Task: estimate the LDA result for Ag<sub>Mg</sub> in hcp magnesium (1 of 36 replaced) (remark: doubtful: it includes the strain energy of another functional's geometry).
Answer: substitution energy -0.3 eV